1. KMoCl6 in #15: r²SCAN+U+rVV10 electron mass parallel to the a-axis 1.4 mₑ, electron effective mass along the b axis 1.6 mₑ
2. GdMg2Ag in #225: DFT-r2SCAN modulus of rigidity 21.2 GPa, elastic modulus 55.8 GPa, Poisson's ratio ν 0.31, density 5.92 g/cm³, K 50.1 GPa, universal elastic anisotropy index 0.43
3. LaRhTe in P63/mmc: DFT-HSE06 theoretical electronic band gap Eg with SOC included 0.00 eV
4. TiNiAu in #107: DFT-r2SCAN electronic density of states at the Fermi level N(EF) 0.41 per eV per atom